- GaN, Pb(Ga) center, charge 0, spin 1/2, about C3v symmetry, nucleus: Pb with 4 N at 2.23 to 2.25 Å, part of the defect, 2.25 Å from the atom with the most spin: DD-PBE0 on HSE06 geometries local spin population from Voronoi analysis 0.188 electrons
- amorphous In-Ga-Zn oxide (In:Ga:Zn = 1:1:4), O atom (bonded to 2 In and 2 Zn; 2.48 Å from the defect) at an O vacancy holding one H (charge +1; as H on metal; the missing O was bonded to 2 In and 2 Zn; nearest metals In at 1.9 Å, Zn at 2.0 Å, Zn at 2.2 Å, In at 3.0 Å and Ga at 3.0 Å): HSE06 on r2SCAN geometries (remark: such values missed their lab check; a learned potential made the glass) oxygen-17 quadrupolar coupling C_Q -2.88 MHz
- θ-Al2O3, F(O)-H(i) complex, charge -1, spin 1/2, on the O site with 3 Al at a mean 1.83 Å, about C1 symmetry, nucleus: Al with 4 O at 1.78 to 1.83 Å, 2.61 Å from the atom with the most spin: DD-PBE0 on HSE06 geometries (remark: this charge is never the stable one; the isotropic part lacks core polarization) ²⁷Al isotropic hyperfine coupling constant 180 MHz, axial part b of the aluminum-27 hyperfine interaction (A∥ = A_iso + 2b) 15.3 MHz
- substitutional Cl at the O site in a-InGaZnO with In:Ga:Zn = 1:3:6, O site with bonds of 1.85 Å to Ga, 1.96 and 2.05 Å to Zn and 2.63 Å to In before substitution: HSE06 (relaxed in HSE06) (remark: a learned potential made the glass; not checked against measurements; one site in one model) Fermi level, counted upwards from the conduction band minimum, at which the ion takes two electrons and parts into a neutral O vacancy and a distant ion (charge +1) 0.43 eV
- oxygen vacancy (V_O) close to the interface of SnO(001) with amorphous Al2O3, 2.7 Å into the amorphous Al2O3 from interface 1, total charge +1, reaction: H in the O vacancy → the vacancy + H on a nearby anion: HISS (remark: one path at one site in one model; an end point may not be fully relaxed; the products have a lower arrangement; not checked against measurements) Ea,rev 0.12 eV, reaction energy, ΔE 2.33 eV
- PtSSe (S-Pt-Se from the bottom) on SnS2 bilayer sliding from AbC AbC to AbC BcA stacking, stacking written from the bottom layer up, anion sites capitalized, lattice mismatch fully accommodated by strain: r2SCAN+rVV10 (remark: not checked against measurements) layer–layer binding energy Eb in the AbC AbC stacking 17.78 meV/Å², energy barrier for sliding out of AbC AbC stacking 20.78 meV per unit cell, area-normalized sliding barrier from AbC AbC stacking 1.821 meV/Å², ΔE_slide out of AbC BcA stacking 19.75 meV per unit cell, maximum restoring shear stress for interlayer sliding away from AbC AbC stacking 454 MPa
- clean, distorted cubic TaN(100) surface, Ge atom (in Cl2Ge; bonded to 2 Cl, and to Ta of the surface) of reacted GeCl4 (split into Cl2Ge (on Ta) and 2 × Cl (on Ta)), coverage 0.65 × 10¹⁴ cm⁻²: RPBE ΔSCF on r2SCAN+rVV10 geometries (remark: its lab check passed, but had no case like this; the thin slab distorts; the surface is metastable, as it has a lower form; the slab is probably too thin, so it may be 0.4 eV off; a 3p hole stands in for the 3d one; other products may be lower) Ge 3d5/2 BE (vs. EF, one-point calibration to experiment) 29.58 eV
- amorphous indium-zinc oxide (1:5 In:Zn), O atom (neighbours Zn at 1.98 Å (which has 4 O), Zn at 2.01 Å (4 O), Zn at 2.02 Å (4 O), Zn at 2.14 Å (4 O), Zn at 2.24 Å (4 O); 2.37 Å from the defect) at an O vacancy (charge +2; the missing O was bonded to 4 Zn; nearest metals Zn at 1.7 Å, Zn at 2.4 Å, Zn at 2.7 Å, Zn at 2.9 Å and In at 3.1 Å), convolved with a 1 eV broadening function, energies calibrated on the observed peak of ZnO: r2SCAN with a full core hole (remark: such values missed their lab check; a learned potential made the glass; includes a lasting rearrangement of the glass) X-ray absorption onset E_onset at the O K edge (0.25 Mb criterion) 532.21 eV, centroid energy of the O K-edge absorption spectrum between 528 and 548 eV 538.42 eV, O K-edge XANES peak energy (peak 1 of 2) 534.2 eV, absorption peak position E_peak at the O K edge (peak 2 of 2) 545.2 eV
- breaking by HF in the presence of H3O⁺, in water, of the Si-Si bond of an edge SiH(OH)-Si on a ten-atom silicon cage capped with H (a (100)-face cluster model of silicon), explicit solvation by 3 extra waters, 1 molar etchant in preassociated form, associative channel: ωB97M-V/C-PCM//B3LYP-D4 (remark: this method missed its lab check; the change with temperature is unreliable) log10 of the Eyring rate constant per bond (s⁻¹) at 80 °C and 1 M preassociated etchant -6.3
- bare Mo(110), band of the wag of CH2 bonded to C and three Mo (one mode per cell) at the reacting site before the step Et* + H* → C2H6 (earlier: C2H6 dissociates at a bond to H), 1.1 nm² cell: r2SCAN+rVV10 fraction of the band's vibrational character from the assigned motion 68 %
- HF/H3O⁺-mediated aqueous Si-O bond scission in Si(OH)3-OSi(CH3)3, modelling a silylated oxide or a low-k film, explicit solvation by 3 extra waters, 1 molar etchant in preassociated form, associative channel: ωB97M-V/C-PCM//B3LYP-D4 (remark: this method missed its lab check) overall free-energy barrier ΔG‡ (25 °C, largest climb from the reactants or any earlier minimum) 75.5 kJ mol⁻¹, log10 of the Eyring rate constant per bond (s⁻¹) at 25 °C and 1 M preassociated etchant -0.4
- MgF2(110), ligand transfer F* + Ga(CH3)3 → CH3* + GaF(CH3)2, which hands CH3 to a top Mg atom (originally bonded to 5 F), 1.58 nm² cell: r2SCAN+rVV10 (remark: not checked against measurements; the ligand ends on another atom) energy change of reaction, separated reactants to products after desorption 1.65 eV